When TlBa2NbO6 [#99] is calculated with HSE06, the computed energy gap is 2.69 eV.

When LaRh3 [#221] is calculated with PBE, the computed energy gap is 0.00 eV. In the lab, LaRh3 (phase not stated) shows a band gap of 0 eV (a metal, no gap).

When VOBr [#59] is calculated with PBE, the computed energy gap is 0.00 eV.

We ran HSE06 on BaNi2GeP [#62] and found that its computed energy gap is 0.00 eV.